Computed values

Calculations on GeSi3O8 (space group C2) with PBEsol+U yield a mh* (harmonic average over directions) of 2.323 m_e.